Computed values

Calculations on the (100) surface of In7Cl9 [Pa-3] with r²SCAN+rVV10 yield an ionization energy of 5.6 eV. Calculations on the (0001) surface of LaTi6N9 [P-31m] with r2SCAN yield an ionization energy of 2.4 eV. Calculations on the (130) surface of LaY3Hf3N8 [Cmc2_1] with r2SCAN yield an ionization energy of 3.3 eV. With r²SCAN+rVV10, we obtain for the (11-20) surface of Pb2MgTeO6 [R-3] an ionization energy of 6.2 eV.